First-principles data

According to r2SCAN+rVV10, an Al$_{4}$Ir$_{2}$NiRu(110) slab (#99) (slab thickness = 6.3 Å) has a density of states within about 0.2 eV of the Fermi level of 0.489 states/eV per atom. At the r2SCAN-L level, ordered ScSbSe$_{0.25}$S$_{0.75}$ (#107) (remark: doubtful: it includes the strain energy of another functional's geometry) shows an energy of mixing from ScSbS and ScSbSe in the P4/nmm structure of 5.575 meV/atom.